DFT results

At the r²SCAN+rVV10 level, HfF4 adsorbed on bare W(110) (coverage 0.88 per nm², intact) shows an E_def(surface) of 0.34 eV, a deformation energy of the adsorbate of 2.93 eV, an interaction energy (E_int) of the distorted fragments, adsorbate and surface of -5.45 eV, a non-local van der Waals contribution to the adsorption energy of -0.48 eV, a zero-point vibrational energy difference upon adsorption of 0.03 eV and a highest adsorbate harmonic frequency of 636 cm^-1.

At the transition-state theory on ωB97M-V//r²SCAN+rVV10 level, MoO2Cl2 adsorbed on a full inhibitor layer of trichloro(propyl)silane (bound by Si(nPr)Cl3 + H* → SiC3H7Cl2* + HCl; 2.7 per nm²), less one molecule per cell, on amorphous Al2O3 with 7.2 OH per nm² (1.11 nm² cell) (remark: not checked against measurements; one patch of a glass that a learned potential made; the slab has a lower form; with estimated vibrations) shows an Arrhenius activation energy for molecular desorption (400 °C) of 1.14 eV, a log10 of the rate constant for non-dissociative desorption in s⁻¹ at 250 °C of 7.4, a log10 of the rate constant for non-dissociative desorption in s⁻¹ at 400 °C of 9.8 and a log10 of the rate constant for non-dissociative desorption in s⁻¹ at 550 °C of 11.4.

At the r²SCAN+rVV10 on rescaled r²SCAN geometries level, Cl at a vacancy trap site in cubic Ir (No. 225) (remark: not checked against measurements; the small cell strains the interstitial, raising its energy) shows a log₁₀(N_vac/N_host) for a trapped Cl fraction of 0.5 at T = 100 °C of -79.5, a log₁₀(N_vac/N_host) for a trapped Cl fraction of 0.5 at T = 400 °C of -44.8 and a log₁₀(N_vac/N_host) for a trapped Cl fraction of 0.5 at T = 800 °C of -28.7.

According to PW6B95-D3(BJ)//ωB97X-D3(BJ), the reactant complex of the gas-phase ligand exchange MoH2Cp2 + Al(C2H5)3 → MoH(C2H5)Cp2 + AlH(C2H5)2 (multiplicity: singlet) (remark: not checked against measurements) has a H(298 K) − ΣH(free reactants, 298 K) of -88.6 kJ/mol.

At the r²SCAN on HSE06 geometries level, a nitrogen monovacancy in beta-N4Si3 (charge 0, spin 1/2, on the N site with 3 Si at a mean 1.73 Å, about Cs symmetry, nucleus: N with 3 Si at 1.73 to 1.76 Å, 4.25 Å from the atom with the most spin, mean of 2 alike) shows an e²Qq/h (¹⁴N) of -2.35 MHz and a spin-up minus spin-down electron count in the atom's Voronoi cell of 0.021 electrons.

At the DD-RSH-CAM level, Hf on Li's site in ferroelectric LiNbO3 (R3c) shows a zero-phonon transition energy for hole capture by the q = +2 defect of 4.97 eV, an E_rel (h⁺ capture at q = +2) of 0.76 eV, a mean phonon energy of the q → q + 1 hole-capture transition with q = +2 of 96 meV, a lower bound on the Huang–Rhys factor S for hole capture in charge state +2 of 7.9, a classical activation energy for non-radiative capture of a hole by the defect with charge +2 of 5.80 eV and a vertical emission energy for radiative hole capture by the +2 state of 4.21 eV.

At the PBEsol on HSE06 geometries level, the complex formed by a boron substitutional on silicon and a fluorine substitutional on oxygen in α-quartz O2Si (No. 154) (charge -1, spin 1/2, about C1 symmetry, nucleus: Si with 3 O at 1.65 Å, with the most spin) (remark: this charge is never the stable one) shows a spin-up minus spin-down electron count in the atom's Voronoi cell of 0.599 electrons.

At the r2SCAN level, amorphous MgSiO3 with one added Ru atom (q = +2, EF = Eg/2 above the VBM, average of the lowest-energy sites of all cells) (remark: not checked against measurements; a learned potential made the glass; the glass settled further in some cells) shows a formation energy in the Ru-rich limit (bulk Ru reference) of 4.14 eV and a solution energy with a gas-phase Ru atom as reference of -2.13 eV.

According to HISS, a Si dangling bond (backed by two Ge and one Si) with added CH3 near the interface of HfO2/SiO2 on Si0.75Ge0.25(001) strained to Si (0.6 Å into the Si0.75Ge0.25 from interface 4, the lower (001) face of Si0.75Ge0.25 against SiO2) (remark: one site in one model; shallow levels aren't counted; a lower structure may be missing) has a thermodynamically stable charge state for all Fermi levels in the Si0.75Ge0.25 gap of 0.00 e.

According to rev-vdW-DF2//PBE0-D3(BJ), the gas-phase reaction Al(CH3CH(CH2)CH3)2(MeCp) → AlH(CH3CH(CH2)CH3)(MeCp) + CH3C(CH2)CH3 (remark: the same calculation in ωB97M-V missed its lab check on main-group barriers) has a one-step enthalpy of activation, 298 K of 109.4 kJ/mol.

At the PBEsol + a Boltzmann size-effect model level, CrB-type ZrAl (Cmcm) (averaged over orientations, single crystal with fully diffuse surfaces) (remark: not checked against measurements; its bulk resistivity comes from a calculation that missed its lab check) shows a resistivity at 295 K for a film thickness of 5 nm of 61.3 μΩ-cm, a resistivity at 295 K for a film thickness of 10 nm of 51.8 μΩ-cm, a resistivity at 295 K for a film thickness of 20 nm of 47.2 μΩ-cm and a resistivity at 295 K for a film thickness of 50 nm of 44.7 μΩ-cm.

At the PBE0-D3(BJ)//ωB97X-D3(BJ) level, the dissociation of gaseous GeF2(NH2)2 into GeF2(NH2) and NH2 (remark: not checked against measurements) shows a bond strength (BDE, 0 K) of 3.67 eV.

At the rev-vdW-DF2 level, the Ti5Si3(0001) slab with one B atom substituted at the Si site 5.1 Å below its Si/Ti-terminated surface (remark: this method missed its lab check on pure metals) shows an energy change on replacing one silicon atom with boron drawn from gaseous BH3 less 3/2 H2, the removed atom going to solid silicon of 0.10 eV.

According to HSE06 on r²SCAN+rVV10 geometries, Zn and Zr co-doped wurtzite GaN (25% and 25% of cation sites, respectively) (zero stress, one Ga24Zn12Zr12N48 SQS supercell, coherent switching path through the planar layered-hexagonal structure) has a calculated band gap Eg (at the transition state) of 2.2 eV.

According to transition-state theory on optB88-vdW//r²SCAN+rVV10, the reaction [C2H5O]* + HfCl4 → Cl* + [C2H5O]HfCl3 at a full inhibitor layer of ethanol (bound by EtOH → C2H5O* + H*; 5.1 per nm²) on clean TiSi2(001) with the C54 structure (1.57 nm² surface unit cell, gas-phase pressure of 10 Pa) (remark: not checked against measurements; the slab has a lower form; with estimated vibrations) has a log10 of the net rate per site in s⁻¹ at 150 °C, for this reaction in the absence of competing ones of -6.0, a log10 of the net rate per site in s⁻¹ at 250 °C, for this reaction in the absence of competing ones of -5.0 and a log10 of the net rate per site in s⁻¹ at 350 °C, for this reaction in the absence of competing ones of -4.3.

According to rev-vdW-DF2, BCl adsorbed on Co(0001) (remark: this method missed its lab check) has a formation energy referenced to gas-phase BH3, HCl and H2 of -2.18 eV.

According to a collision-limit estimate on PBE0-D3(BJ), the gas-phase reaction Mn(CF3)(CO)5 → Mn(CO)5 + CF3 (remark: not checked against measurements) has an upper bound on log10(k∞/s⁻¹) at 200 °C of -4.6, an upper bound on log10(k∞/s⁻¹) at 300 °C of -0.6 and an upper bound on log10(k∞/s⁻¹) at 400 °C of 2.2.

According to r2SCAN, the complex formed by the nitrogen interstitial and the oxygen interstitial in diamond cubic Si (defect charge -1, Cs point symmetry) has an O–Si separation averaged over 2 neighbours of the defect's oxygen atom (64-site supercell, single-k-point sampling) of 1.647 Å, a N–Si separation averaged over 3 neighbours of the defect's nitrogen atom (64-site supercell, single-k-point sampling) of 1.737 Å and a net spin magnetic moment of 0 Bohr magnetons.

At the r2SCAN level, an O atom (bonded to 2 Ga and 1 Zn; 3.45 Å from the defect) at an O vacancy holding two H (charge +2; as one H on metal and a hydroxyl; the missing O was bonded to 1 Ga and 2 Zn; nearest metals Ga at 1.8 Å, Zn at 2.5 Å, Zn at 2.8 Å, In at 3.1 Å and Ga at 3.7 Å) in low-density amorphous structure of InGaZnO4 at 4.75 grams per cubic centimetre (remark: such values missed their lab check; a learned potential made the glass) shows a C_Q(¹⁷O) of 5.21 MHz and an asymmetry ηQ of the quadrupole coupling tensor of 0.53.

According to rev-vdW-DF2, C2H5 adlayer on the Cu(111) surface (supercell area of 0.9 nm²) has a φ (coverage 1.1 nm⁻²) of 4.61 eV, an average Bader charge per adsorbate at a coverage of 1.1 nm⁻² of -0.25 e, a φ (coverage 2.2 nm⁻²) of 4.35 eV, an average Bader charge per adsorbate at a coverage of 2.2 nm⁻² of -0.26 e, a φ (coverage 3.3 nm⁻²) of 4.14 eV and an average Bader charge per adsorbate at a coverage of 3.3 nm⁻² of -0.27 e.

According to B2GP-PLYP-D3(BJ)//ωB97X-D3(BJ), the gas-phase dissociative ionization e⁻ + MgH(iPr) → Mg(iPr)⁺ + H + 2 e⁻ (remark: not checked against measurements) has a 0 K thermochemical limit for the reaction of 9.03 eV.

According to transition-state theory with Eckart tunneling on r²SCAN-D4//ωB97X-D3(BJ), the gas-phase abstraction Cu(acac)2 + CH3 → Cu(CH3C(O)CHC(CH2)O)(acac) + CH4 (acac: acetylacetonate) (remark: not checked against measurements) has a log10(k∞/cm³ molecule⁻¹ s⁻¹) at 100 °C of -15.1, a log10(k∞/cm³ molecule⁻¹ s⁻¹) at 200 °C of -14.7, a log10(k∞/cm³ molecule⁻¹ s⁻¹) at 300 °C of -14.3 and a log10(k∞/cm³ molecule⁻¹ s⁻¹) at 400 °C of -14.0.

According to rev-vdW-DF2, a single C atom bound to the Al termination of γ-TiAl(110) has a Bader charge on the adsorbate (net) of -2.17 e, a work function change upon adsorption at one adsorbate per 1.37 nm² of -0.03 eV and a largest harmonic frequency of the adsorbed species of 596 cm^-1.

According to HSE06 (partly with r²SCAN force constants) + T-matrix and Boltzmann transport, an yttrium substitutional on germanium in rutile GeO2 (No. 136) (charge state -1, free-carrier scattering neglected, defect concentration 1 × 10²⁰ cm⁻³) (remark: the same calculation in r2SCAN missed its lab check on dopants that give free carriers; the defect's scattering is probably a little low) has a phonon thermal conductivity normal to the c-axis at 300 K of 32.4 W/(m·K) and a lattice contribution to the thermal conductivity in the c direction at 300 K of 53.0 W/(m·K).